{"compound": "CsNaTlAs", "space_group": "Imm2, no. 44", "method": "r2SCAN+rVV10", "computed band gap [eV]": 0.16}
{"compound": "Zr3Cu4Si4", "space_group": "Immm, no. 71", "method": "r2SCAN", "electrons per atom (filled shells, Zr 4d)": 3.3, "band centre from the Fermi level (filled shells, Zr 4d) [eV]": -2.81, "electrons per atom (filled shells, Cu 3d)": 9.7, "band centre from the Fermi level (filled shells, Cu 3d) [eV]": -4.22, "electrons per atom (filled shells, Si 3p)": 3.2, "band centre from the Fermi level (filled shells, Si 3p) [eV]": -3.96}
{"compound": "Pb2(PO4)I", "space_group": "P21/c", "method": "r2SCAN", "shear modulus [GPa]": 15.3, "Young's modulus [GPa]": 38.8, "Poisson ratio": 0.27, "density [g/cm³]": 6.52, "hydrostatic bulk modulus [GPa]": 25.9, "universal anisotropy index": 1.8}
{"compound": "Ni2Co3O8", "space_group": "P-1, no. 2", "method": "HSE06", "computed band gap [eV]": 0.42}
{"compound": "Rb2ZnGe2O6", "space_group": "C222_1, no. 20", "method": "r2SCAN", "electrons per atom (filled shells, Rb 4p)": 6.0, "band centre from the valence band top (filled shells, Rb 4p) [eV]": -8.87, "electrons per atom (filled shells, Zn 3d)": 9.9, "band centre from the valence band top (filled shells, Zn 3d) [eV]": -3.72, "electrons per atom (filled shells, Ge 4s)": 0.5, "band centre from the valence band top (filled shells, Ge 4s) [eV]": -6.97}
{"compound": "La2Au2Al", "space_group": "C2/m", "method": "r2SCAN", "remark": "metallic, and in good metals electrons carry most of the heat", "bulk over shear modulus": 4.13, "longitudinal sound speed [km/s]": 3.20, "transverse sound speed [km/s]": 1.37, "mean sound speed [km/s]": 1.55, "Debye temperature [K]": 157, "minimum lattice thermal conductivity [W/(m K)]": 0.38}
{"compound": "Na6GaAs3", "space_group": "P-1, no. 2", "method": "r2SCAN", "distance to the next valence band [eV]": 0.00}
{"compound": "Pt2B", "space_group": "P2_1/c, no. 14", "method": "r2SCAN", "permittivity at 633 nm (ε1)": -5.9, "permittivity at 633 nm (ε2)": 19}